{"compound": "alpha-Ga2O3", "space_group": "R-3c", "system": "N on O's site", "method": "DFT (r2SCAN)", "remark": "this charge state isn't settled", "local moment on the N atom (charge 0, in its PAW sphere) [μB]": 0.54}
{"compound": "Cu2O(100) surface bearing 5.6 bridging OH groups per nm², representing the native oxide of copper", "system": "reaction Ru(cymene)(chd) → C16H21Ru* + H* (by C-H scission; Ru(cymene)(chd) = (1,3-cyclohexadiene)(p-cymene)ruthenium), lateral cell area: 1.43 nm²", "method": "rev-vdW-DF2//r2SCAN+rVV10", "remark": "r2SCAN+rVV10 missed its lab check on barriers; a lower path may exist; crowded by its periodic images", "activation barrier (from the adsorbed state) [eV]": 1.53}
{"compound": "restructured surface of fluorine-containing amorphous HfO2 following exchange of 0.8 oxygen atoms per nm² for 2 F apiece", "system": "lateral cell area of 1.20 nm²", "method": "RPBE//r2SCAN+rVV10", "remark": "one patch of a glass that a learned potential made", "shift of the vacuum level from the unmodified surface (against the potential deep in the slab) [eV]": -0.25}
{"compound": "amorphous Al2O3 with 7.2 OH per nm²", "system": "reaction O-H* + AlMe2(OiPr) → O-AlMe2* + iPrOH (AlMe2(OiPr) = isopropoxodimethylaluminium) at a full inhibitor layer of aniline (bound by aniline + OH* → C6H6N* + H2O; 4.5 per nm²), less one molecule per cell,, 1.11 nm² cell", "method": "r2SCAN+rVV10", "remark": "an unconfirmed saddle; one patch of a glass that a learned potential made; the slab has a lower form", "reacting H-O distance at the transition state (shorter of two) [Å]": 1.18, "reacting H-O distance at the transition state (longer of two) [Å]": 1.29, "reacting Al-O distance at the transition state (shortest of 3) [Å]": 1.83, "reacting Al-O distance at the transition state (longest of 3) [Å]": 2.78}
{"compound": "gas-phase reaction Si(NEt2)(OMe)3 → Si(NEt2)(OMe)2 + OMe", "method": "a collision-limit estimate on CCSD(T)//PBE0-D3(BJ)", "remark": "not checked against measurements", "log10 of an upper bound on the high-pressure rate constant in s⁻¹ (200 °C)": -37.6, "log10 of an upper bound on the high-pressure rate constant in s⁻¹ (300 °C)": -27.6, "log10 of an upper bound on the high-pressure rate constant in s⁻¹ (400 °C)": -20.6}
{"compound": "gas-phase dissociative electron attachment e⁻ + Fe(chd)(CO)2 → Fe(chd)(CO)⁻ + CO", "system": "chd: 1,3-cyclohexadiene", "method": "r2SCAN-D4//ωB97X-D3(BJ)", "remark": "not checked against measurements; the double hybrid and the other functionals disagree; a ground state's spin is unsure", "thermochemical threshold energy at 0 K [eV]": 0.83}
{"compound": "amorphous In-Ga-Zn-O (In:Ga:Zn = 3:2:1)", "system": "O atom (neighbours Zn at 2.06 Å (which has 5 O), In at 2.15 Å (5 O), In at 2.16 Å (6 O), In at 2.24 Å (6 O); 2.68 Å from the defect) at interstitial H (charge -1; as H on metal; nearest metals In at 1.9 Å, In at 1.9 Å, Zn at 2.7 Å, In at 3.2 Å and In at 3.3 Å)", "method": "DFT (r2SCAN)", "remark": "such values missed their lab check; a learned potential made the glass; usually not the lowest form at this charge", "quadrupole coupling C_Q of ¹⁷O [MHz]": 1.99, "field-gradient asymmetry η": 0.68}
{"compound": "clean p(2×2) Si(100) with tilted (buckled) surface dimers and adsorbed CH2F2", "system": "molecularly adsorbed at 0.85 per nm²", "method": "rev-vdW-DF2//r2SCAN+rVV10", "remark": "the same calculation in r2SCAN+rVV10 missed its lab check", "adsorption energy (negative if bound) [eV]": -0.27}